Calculated properties

Compound & Symmetry & Case & Functional & Remark & Result \\
\hline
triclinic FeTi₂O₅ & P1̄ & fluorine-on-oxygen substitution (next to 2 Fe and 2 Ti), 1 out of 20 & AM05 & doubtful: the moment doesn't fit the electron count, so bands are partly filled on this k-mesh & total spin moment m_s of the cell 0.638 Bohr magnetons; highest spin magnetic moment among all atomic sites 3.566 Bohr magnetons \\
rhombohedral GaAl₅P₆ & R3 & neutral aluminum vacancy (site 2 of 3), supercell of 48 atoms & TASK & - & total spin moment m_s of the cell 2.994 Bohr magnetons; highest spin magnetic moment among all atomic sites 0.306 Bohr magnetons \\
tetragonal Mg₃BN₃ & P4/mmm & cobalt-on-boron substitution, 1 out of 8 & optB86b-vdW+SOC & doubtful & total spin moment m_s of the cell 0.252 Bohr magnetons; highest spin magnetic moment among all atomic sites 1.375 Bohr magnetons; maximum magnitude of the site-projected orbital moment 0.014 Bohr magnetons \\
ilmenite-type MgGeO3 & R-3 & Co substituting for Mg, 12.5% Co & MVS & - & total spin moment m_s of the cell 2.993 Bohr magnetons; highest spin magnetic moment among all atomic sites 2.715 Bohr magnetons \\